[r2SCAN] YZrNi₂Ge₄ (Immm, no. 71): crystal density = 7.30 g/cm^3, ΔE vs. competing phases = 7 meV/atom, atomisation energy per atom = 5.02 eV per atom, density of states at the Fermi level = 0.32 per eV per atom
[r²SCAN+rVV10] Ca₂Cd₂P₂Te (R-3m, no. 166): crystal density = 4.74 g/cm^3, ΔE vs. competing phases = 8 meV/atom, atomisation energy per atom = 3.44 eV per atom